Within r2SCAN with spin–orbit coupling, Sr₂PdTiO₆ in Fm3̄m, No. 225 is found to have a magnitude of the valence-band spin splitting of 0.00 meV, a coefficient α of the SOC-induced valence-band spin splitting of 0.00 eV Å, a spin splitting of the conduction band of 0.00 meV and a SOC-induced spin-splitting parameter α (conduction band) of 0.00 eV Å.
PaSbH₂ in R3̄m, No. 166 was studied in r2SCAN with spin–orbit coupling, where its magnitude of the valence-band spin splitting equals 0.00 meV, its coefficient α of the SOC-induced valence-band spin splitting equals 0.00 eV Å, its spin splitting of the conduction band equals 0.00 meV and its SOC-induced spin-splitting parameter α (conduction band) equals 0.00 eV Å.
Within r2SCAN with spin–orbit coupling, barium magnesium fluoride (BaMgF₄) in Cmc2₁, No. 36 is found to have a magnitude of the valence-band spin splitting of 13 meV, a coefficient α of the SOC-induced valence-band spin splitting of 0.10 eV Å and a spin splitting of the conduction band of 0.00 meV.
Within r2SCAN with spin–orbit coupling, KAtBr₂ in R3̄m, No. 166 is found to have a magnitude of the valence-band spin splitting of 0.00 meV, a coefficient α of the SOC-induced valence-band spin splitting of 0.00 eV Å, a spin splitting of the conduction band of 0.00 meV and a SOC-induced spin-splitting parameter α (conduction band) of 0.00 eV Å.
barium diselenite (BaSe₂O₅) in P2₁/c, No. 14 was studied in r2SCAN with spin–orbit coupling, where its magnitude of the valence-band spin splitting equals 0.00 meV, its coefficient α of the SOC-induced valence-band spin splitting equals 0.00 eV Å, its spin splitting of the conduction band equals 0.00 meV and its SOC-induced spin-splitting parameter α (conduction band) equals 0.00 eV Å.
LiSnO(AsO4) in C2/c was studied in r2SCAN with spin–orbit coupling, where its magnitude of the valence-band spin splitting equals 0.00 meV, its coefficient α of the SOC-induced valence-band spin splitting equals 0.00 eV Å, its spin splitting of the conduction band equals 0.00 meV and its SOC-induced spin-splitting parameter α (conduction band) equals 0.00 eV Å.
K₃Ag₃P₂ in R3̄m, No. 166 was studied in r2SCAN with spin–orbit coupling, where its magnitude of the valence-band spin splitting equals 0.00 meV, its coefficient α of the SOC-induced valence-band spin splitting equals 0.00 eV Å, its spin splitting of the conduction band equals 0.00 meV and its SOC-induced spin-splitting parameter α (conduction band) equals 0.00 eV Å.
Within r2SCAN with spin–orbit coupling, CeCuNTe in P4/nmm, No. 129 is found to have a magnitude of the valence-band spin splitting of 0.00 meV, a coefficient α of the SOC-induced valence-band spin splitting of 0.00 eV Å, a spin splitting of the conduction band of 0.00 meV and a SOC-induced spin-splitting parameter α (conduction band) of 0.00 eV Å.
Within r2SCAN with spin–orbit coupling, Cs3Nb2AsSe11 in Cc is found to have a magnitude of the valence-band spin splitting of 0.00 meV and a spin splitting of the conduction band of 2 meV.
Pb₂UO₂(TeO₃)₃ in P2₁/c, No. 14 was studied in r2SCAN with spin–orbit coupling, where its magnitude of the valence-band spin splitting equals 0.00 meV, its coefficient α of the SOC-induced valence-band spin splitting equals 0.00 eV Å, its spin splitting of the conduction band equals 0.00 meV and its SOC-induced spin-splitting parameter α (conduction band) equals 0.00 eV Å.
Rb2TiO3 in Cmce was studied in r2SCAN with spin–orbit coupling, where its magnitude of the valence-band spin splitting equals 0.00 meV, its coefficient α of the SOC-induced valence-band spin splitting equals 0.00 eV Å, its spin splitting of the conduction band equals 0.00 meV and its SOC-induced spin-splitting parameter α (conduction band) equals 0.00 eV Å.
Within r2SCAN with spin–orbit coupling, AgBiS2 in R-3m is found to have a magnitude of the valence-band spin splitting of 0.00 meV, a coefficient α of the SOC-induced valence-band spin splitting of 0.00 eV Å, a spin splitting of the conduction band of 0.00 meV and a SOC-induced spin-splitting parameter α (conduction band) of 0.00 eV Å.